Simulation summary

We ran DD-RSH-CAM on lead substituting for yttrium in rhombohedral FOY and found that its distance between Pb and its nearest neighbor O in the +1 charge state is 2.05 Å, its off-centre displacement of the Pb atom at charge +1 is 0.14 Å, its distance between Pb and its nearest neighbor O in the -1 charge state is 2.33 Å and its off-centre displacement of the Pb atom at charge -1 is 0.03 Å.